Within r2SCAN, an O atom (bonded to 1 In and 3 Zn; 2.84 Å from the defect) at interstitial H (charge -1; as a hydroxyl; nearest metals In at 2.5 Å, In at 2.6 Å, Zn at 2.6 Å, Zn at 2.7 Å and Zn at 2.7 Å) in amorphous In-Ga-Zn oxide (In:Ga:Zn = 3:1:2) (remark: not checked against measurements; a learned potential made the glass; metals trap two of the electrons, and in HSE06 such forms are almost never as stable as charge +1; includes a lasting rearrangement of the glass; without the cell's charged background, about 0.2 eV higher per unit of positive charge; with the core hole its sign may differ) is found to have a ΔEB(O 1s, initial state) with respect to the pristine-film O average of -0.26 eV and an initial-state ΔBE(O 1s) vs. the same atom without the defect of 0.26 eV.